rhombohedral CuHf4N3 (No. 166) by r²SCAN => closest Hf–N contact distance 2.23 Å, closest Cu–Hf contact distance 2.75 Å
tetragonal WNi14Al (No. 123) by r²SCAN => shortest Ni–Ni bond length 2.46 Å, closest Ni–Al contact distance 2.49 Å, closest W–Ni contact distance 2.49 Å
PtAu2Zn (P4/mmm) by r²SCAN => shortest Au–Au bond length 2.80 Å, closest Pt–Zn contact distance 2.80 Å
HfZr3Zn4 (P4/mmm) by r²SCAN => closest Hf–Zn contact distance 2.84 Å, closest Zr–Zn contact distance 2.87 Å
orthorhombic Nb3WMo2 (No. 74) by r²SCAN => closest Nb–Mo contact distance 2.78 Å, closest Nb–W contact distance 2.79 Å
monoclinic Pd2Cu2As (No. 15) by r²SCAN => closest Cu–As contact distance 2.43 Å, closest Pd–As contact distance 2.53 Å
tetragonal MnNi6Ga (No. 123) by r²SCAN => closest Ni–Ga contact distance 2.50 Å, shortest Ni–Ni bond length 2.50 Å, closest Mn–Ni contact distance 2.51 Å
monoclinic Li3SmY2S6 (No. 12) by r²SCAN => closest Li–S contact distance 2.69 Å, closest Y–S contact distance 2.74 Å, closest Sm–S contact distance 2.78 Å
SrPdZn3 (Cmcm) by r²SCAN => closest Pd–Zn contact distance 2.54 Å, closest Sr–Pd contact distance 3.27 Å
cubic La4NiAl12 (No. 229) by r²SCAN => closest Ni–Al contact distance 2.53 Å, shortest Al–Al bond length 2.93 Å, closest La–Al contact distance 3.14 Å
orthorhombic Ca2Ag2In (No. 71) by r²SCAN => shortest Ag–Ag bond length 2.75 Å, closest Ag–In contact distance 2.85 Å, closest Ca–Ag contact distance 3.14 Å
Ca3Ge4 (P63/m) by r²SCAN => shortest Ge–Ge bond length 2.49 Å, closest Ca–Ge contact distance 2.98 Å
monoclinic Cs2KSb2 (No. 15) by r²SCAN+rVV10 => shortest Sb–Sb bond length 2.78 Å, closest K–Sb contact distance 3.60 Å, closest Cs–Sb contact distance 3.91 Å
monoclinic K2CaThS4 (No. 10) by r²SCAN+rVV10 => closest Th–S contact distance 2.76 Å, closest Ca–S contact distance 2.86 Å, closest K–S contact distance 3.15 Å
monoclinic Rb3UCl6 (No. 14) by r²SCAN+U => closest U–Cl contact distance 2.77 Å, closest Rb–Cl contact distance 3.20 Å
monoclinic Cs3Dy2YTe6 (No. 12) by r²SCAN+rVV10 => closest Dy–Te contact distance 3.10 Å, closest Y–Te contact distance 3.10 Å, closest Cs–Te contact distance 3.77 Å
monoclinic Pr2(C2O4)3·6H2O (No. 14) by r²SCAN+rVV10 => closest H–O contact distance 0.98 Å, closest C–O contact distance 1.24 Å, closest Pr–O contact distance 2.44 Å
triclinic C13H21BrN2O (No. 2) by r²SCAN+rVV10 => closest H–O contact distance 0.97 Å, closest C–H contact distance 1.08 Å, closest C–N contact distance 1.33 Å, closest H–Br contact distance 2.38 Å
MnTa2NbS8 (Pmm2) by r²SCAN+rVV10 => closest Mn–S contact distance 2.36 Å, closest Ta–S contact distance 2.43 Å, closest Nb–S contact distance 2.46 Å
tetragonal MoRh6Zn (No. 123) by r²SCAN => closest Mo–Rh contact distance 2.67 Å, shortest Rh–Rh bond length 2.67 Å, closest Rh–Zn contact distance 2.70 Å
SrAu3Sn3 (Pmmn) by r²SCAN => closest Au–Sn contact distance 2.78 Å, closest Sr–Au contact distance 3.33 Å
orthorhombic FePd4Au (No. 47) by r²SCAN => shortest Pd–Pd bond length 2.63 Å, closest Fe–Pd contact distance 2.71 Å, closest Pd–Au contact distance 2.80 Å
tetragonal Sc2CoPt (No. 123) by r²SCAN => closest Sc–Co contact distance 2.75 Å, closest Sc–Pt contact distance 2.82 Å
monoclinic Ag4AuZn10 (No. 12) by r²SCAN => closest Ag–Zn contact distance 2.63 Å, closest Au–Zn contact distance 2.63 Å